Calculated properties

Task: estimate the SCAN result for GaTeCl (Pnnm, no. 58).
Answer: directionally averaged hole effective mass (harmonic mean) 0.360 m_0

Task: estimate the rigid-ion Morse (force field) result for SnGe2SiO8 (C2).
Answer: bulk modulus K 8 GPa

Task: estimate the RPBE result for a neutral W vacancy (site 2 of 2) in W2MoCrN4 (Cm) (24-atom cell, from the pure elements) (remark: doubtful: it includes the strain energy of another functional's geometry).
Answer: formation energy E_f -1.55 eV

Q: What does PBE give for Pb2ZrTiO6 (Fm-3m, no. 225)?
A: The mean atomic volume is 13.6 Å³/atom.

Task: estimate the PBE result for Ru2RhCoAl4 (Cmmm, no. 65).
Answer: density of states N(E) averaged over approximately E_F ± 0.4 eV 0.482 states/eV per atom

Task: estimate the PBE result for a (100)-oriented surface of Al2SeS (Pmn21, no. 31) (11.2 Å thick film).
Answer: theoretical band gap E_g 1.22 eV

Q: What does PBE give for As substituting for Si (site 1 of 4) in Hf2ZrTiSi4 (Pm) (1 in 16)?
A: The density of states N(E) averaged over approximately E_F ± 0.4 eV is 0.345 states/eV per atom.

Q: What does HSE06@PBE give for a two-dimensional (2D) nanosheet of 1T-SnSSe (number of layers: 1)?
A: The theoretical lowest direct bandgap is 2.118 eV.